Crystal, Case, Method, "Mo 3d5/2 BE (vs. E_F, one-point calibration to experiment) [eV]", Mo 3d5/2 CLS relative to the substrate component [eV]
O(2×1)/Mo(110) with threefold-hollow adsorption at θ_O = 0.5, surface Mo atom (bonded to 14 Mo; 3.4 Å below the surface's top heavy atom; one of 16 alike), PBEsol ΔSCF on r²SCAN+rVV10 geometries, 227.98, 0.08